Simulation summary

zinc-blende cadmium telluride, pair made of a vacant tellurium site and a vacant tellurium site, charge +2, atom: Cd with 1 Cd at 2.76 Å and 2 Te at 3.01 Å, part of the defect | r2SCAN ΔSCF (remark: such values missed their lab check, which had only other elements) | Cd 3d BE shift vs. pristine crystal 0.28 eV | Cd 3d initial-state CLS vs. defect-free bulk 0.18 eV | final-state contribution to the Cd 3d core-level shift relative to the perfect crystal 0.10 eV